When In2Se3 (phase not stated) is measured, the smallest direct gap is 1.42 eV (direct). When In2Se3 (α) is measured, the band gap is 1.2 eV. Within HSE06 hybrid DFT, 2H α-In2Se3 (space group P63mc) is found to have a calculated min. direct gap of 1.46 eV and a calculated electronic band gap Eg with SOC included of 1.30 eV.

Within HSEsol, BaSr2Tc3O9 (space group I4/mmm, #139) is found to have a calculated min. direct gap of 2.78 eV, a mass density of 6.79 g/cm3 and an energy relative to competing phases of 7 meV/atom.

Within r2SCAN+rVV10, Y6S11 (space group P2/c, #13) is found to have a calculated min. direct gap of 0.62 eV.

Measurements on CdGeP2 (I-42d) find a band gap of 1.72 eV (chalcopyrite, 300 K, direct, undoped) and a band gap of 1.8 eV (chalcopyrite, 298 K). chalcopyrite cadmium germanium phosphide was studied in HSE06 hybrid DFT, where its calculated min. direct gap equals 1.67 eV and its calculated electronic band gap Eg with SOC included equals 1.67 eV.

Be2CON2 (space group Pmn2_1, #31) was studied in r2SCAN+rVV10, where its calculated min. direct gap equals 2.35 eV.

Ta2NbO8 (space group P-1, #2) was studied in HSE06 hybrid DFT, where its calculated min. direct gap equals 4.08 eV.

Within HSE06 hybrid DFT, CaCd2Cl6 (space group P-31m) is found to have a calculated min. direct gap of 5.26 eV and a calculated electronic band gap Eg with SOC included of 5.15 eV.

Within HSE06 hybrid DFT, Rb2NiCr2Te4 (space group Fmmm) is found to have a calculated min. direct gap of 1.63 eV.

Within HSE06 hybrid DFT, Hf2ZrO6 (space group P4_2/mnm, #136) is found to have a calculated min. direct gap of 5.52 eV, a mass density of 7.94 g/cm3 and an energy relative to competing phases of 39 meV/atom.

Within r2SCAN+rVV10, BiGa2O5 (space group P2_1/c, #14) is found to have a calculated min. direct gap of 1.54 eV.

Within HSE06 hybrid DFT, Ca2OCl2 (space group R-3m, #166) is found to have a calculated min. direct gap of 6.30 eV.

Within HSE06 hybrid DFT, SbI2Cl (space group P-1) is found to have a calculated min. direct gap of 2.84 eV.